formula  symmetry  case  functional  remark  result
ScZr3Cu4  P4/mmm  (110) surface, 9.1 Å film  PBEsol  -  work function 3.67 eV
Co₃SiGe₂  P-3m1  -  LDA  -  net moment 0.26 μB/atom
(11-20) rhombohedral strontium uranate surface  -  t_film = 7.8 Å  r2SCAN+D3(BJ)-ATM  -  surface energy 1.03 J/m2
Sr₂RuCoSi₂  P-4m2  -  PET-OMat-S (machine-learned potential)  -  volume 24.4 Å³/atom
(010) SrMn₂F₆ surface  C2/m  t_film = 6.1 Å  r2SCAN  not the ground state  net moment 1.11 μB/atom
(101) Nb₂Cu surface  I4/mcm  t_film = 9.5 Å  CHGNet 0.3.0 (machine-learned potential)  -  surface energy 1.70 J/m2
Y₃PdIn₅  P31m  -  r2SCAN  -  lattice constant a 7.449 Å; lattice constant c 4.498 Å
MgCd₄S₂Se₃  Cm  -  vdW-DF3-opt1  -  theoretical widest gap near the Fermi level 0.752 eV; theoretical gap between filled and empty levels 0.752 eV
BeAl2SiN4  I-42m  Hg substituting for Al, 1 in 16  PBEsol  -  net spin moment of the cell 1 μB; largest spin moment on one atom 0.113 μB
In2SeS  P2/m  P substituting for S, 1 in 8  r2SCAN+D3(BJ)  doubtful: a label or description may not fit the structure that was computed  lattice constant a 4.437 Å; lattice constant b 4.029 Å; lattice constant c 10.99 Å
Ge₄Se₅O₃  P1  -  r2SCAN  -  volume 23.4 Å³/atom
Ni₈Cu₃  C2/m  -  PBEsol  -  density of states within about 0.4 eV of the Fermi level 1.412 states/eV per atom; spin polarisation near the Fermi level -49.00 %; shear modulus (Hill average) 89.57 GPa; Young's modulus (Hill average) 235.6 GPa; largest spin moment on one atom 0.608 μB; Poisson's ratio (Hill average) 0.315